First-principles data

* barium manganese iridium oxide Ba$_{2}$MnIrO$_{6}$ (space group Fm$\bar{3}$m), for T = 300 K: r2SCAN+U phonon frequency below which 50% of the heat is carried 73 cm-1, phonon frequency below which 90% of the heat is carried 195 cm-1
* orthorhombic CuYSrTe2S (space group Cmcm), hole carriers: r2SCAN with spin–orbit coupling (remark: The undoped crystal's own electrons and holes change the coefficient by 10 μV/K or more up to 10¹⁸ per cm³ at 900 K, and the second set's often at heavier doping and lower temperature too. Those values hang on the gap, and on giving electrons and holes the same relaxation time. r2SCAN usually makes a gap too narrow. HSE06 gives these bands a gap of 1.04 eV) (S²σ/τ)_max at room temperature subject to abs(S) ≥ 100 μV/K 6.5 ×10¹⁰ W/(m K² s)
* Ba2ZnZrS5 (space group Cmc21): HSE06 with spin–orbit coupling 900 K thermoelectric power (TEP) without doping -644 μV K⁻¹
* CuFe$_{2}$(AsO$_{4}$)$_{2}$(OH)$_{2}$ (space group P$\bar{1}$): r2SCAN+U 1D u$_{rms}$(Cu) at 0 K 0.043 Å, 1D u$_{rms}$(Fe) at 0 K 0.040 Å, 1D u$_{rms}$(H) at 0 K 0.136 Å, 1D u$_{rms}$(As) at 0 K 0.035 Å, 1D u$_{rms}$(O) at 0 K 0.059 Å
* ordered Hf$_{0.25}$Zr$_{0.75}$O$_{2}$ (space group P$\bar{1}$): r²SCAN vibrational free energy at 50 K 69 meV/atom, vibrational free energy at 100 K 68 meV/atom, vibrational free energy at 200 K 61 meV/atom, vibrational free energy at 298 K 47 meV/atom, vibrational free energy at 600 K -33 meV/atom, vibrational free energy at 1000 K -194 meV/atom
* Cr$_{2}$TeO$_{6}$ (space group P4$_{2}$/mnm): r2SCAN+U computed band gap E$_{g}$ 2.1 eV
* ordered In$_{0.75}$Al$_{0.25}$As (space group P$\bar{4}$3m): r2SCAN+rVV10 frequency of the highest phonon mode 347 cm-1, frequency of the uppermost LO branch as q → 0 344 cm-1, mean phonon frequency 169 cm-1, first-moment Debye temperature 325 K, width of the widest forbidden frequency range between phonon bands 86 cm-1, zero-point energy 31.5 meV/atom
* double perovskite Ba$_{2}$ScTaO$_{6}$, for T = 300 K: r²SCAN median mean free path (MFP) of heat-conducting phonons 24 nm, median heat-carrier speed 3.2 km s⁻¹, median relaxation time of heat-carrying phonons 9.7 ps
* magnesium indium aluminum sulfide MgInAlS$_{4}$ (space group I$\bar{4}$): r²SCAN 1D u$_{rms}$(Mg) at 298 K 0.118 Å, 1D u$_{rms}$(In) at 298 K 0.109 Å, 1D u$_{rms}$(Al) at 298 K 0.106 Å, 1D u$_{rms}$(S) at 298 K 0.113 Å
* B$_{8}$O (space group Pm): r²SCAN mean onsite force constant of the boron atoms 397 N/m, mean onsite force constant of the oxygen atoms 475 N/m
* Sr2DyNbO6 (space group P21/c), at 300 K: r²SCAN κ$_{L}$ ∥ a (within one 100 nm grain) 2.2 W m-1 K-1, b-axis lattice thermal conductivity of a single 100 nm grain 2.2 W m-1 K-1, c-axis lattice thermal conductivity of a single 100 nm grain 2.1 W m-1 K-1
* ScZrSnC (space group P63mc): PBEsol with spin–orbit coupling resistivity at room temperature with current parallel to a 10 μΩ-cm, resistivity parallel to c at room temperature 170 μΩ-cm